First-principles data

- amorphous hafnium-silicon-oxygen (16.7 at.% Hf, 16.7 at.% Si and 66.7 at.% O), indium incorporated on the silicon site: HSE06 (remark: this method missed its lab check; a learned potential made the glass; often inside a band) standard deviation over sites of the vertical level above valence band (charge -2 to -3) 0.45 eV